| formula | space group | case | method | compression modulus [GPa] |
|---|---|---|---|---|
| Ti2MnFe2Si | Cmcm | - | r²SCAN | 148 |
| Ge12Si11 | Pm-3n | - | r²SCAN+rVV10 | 73 |
| L12 AlZr3 | - | - | r²SCAN | 102 |
| MnGe2O6 | P4_2/mnm | - | r²SCAN+U+rVV10 | 258 |
| ReMo11Al8N24 | Pmm2 | - | r²SCAN | 286 |
| PbBaF6 | R-3m | - | r²SCAN | 54 |
| ZrTaOs2 | Fm-3m | - | r²SCAN | 259 |
| purple plague (AuAl2) | Fm-3m | - | GGA-PBEsol | 116 |
| tetragonal SiS2 | I-42d | - | r²SCAN+rVV10 | 33 |
| Mn2AlN3 | P-3m1 | - | r²SCAN+rVV10 | 235 |
| Hf2HgS4 | P-3m1 | - | r²SCAN | 24 |
| TcReO6 | Fm-3m | - | r²SCAN | 249 |
| Th3ScAl8 | P6/mmm | - | r²SCAN | 82 |
| RuPdSbTe3 | P2_1 | - | r²SCAN+rVV10 | 103 |
| MoTi4N5 | I4/m | - | r²SCAN | 307 |
| K12BiNb3O16 | R3m | - | r²SCAN | 47 |
| CsTa16C8P4S8 | P-6m2 | - | r²SCAN | 65 |
| ordered Hf0.5Zr1.5Pd | P4mm | - | r²SCAN | 133 |
| KTh2As3O12 | C2/c | - | r²SCAN | 80 |
| Sc4ZrN4 | C2/m | - | r²SCAN | 178 |
| Nb5CrAsTe7 | Pm | - | r²SCAN | 57 |
| Al6Au5O12 | P2/m | - | r²SCAN | 174 |
| PtCu6O8 | Immm | - | r²SCAN | 133 |
| Al7Ti3Ge2 | C2/m | - | r²SCAN | 118 |
| In3Au2AgO6 | C2/m | - | r²SCAN+rVV10 | 140 |
| K2ZrO4 | P-1 | treated as non-magnetic | r²SCAN | 40 |
| HgCu2GeSeS3 | Cm | - | r²SCAN | 73 |
| vacancy-ordered double perovskite TiK2Cl6 | Fm-3m | - | r²SCAN+rVV10 | 21 |
| Ac3P2S | Immm | - | r²SCAN+rVV10 | 75 |
| In2Mg9O12 | C2/m | - | r²SCAN | 152 |
| Ta3HfIn3Ba5O18 | P2/m | - | r²SCAN | 163 |
| Al19Cu6Se32 | Cm | - | r²SCAN | 48 |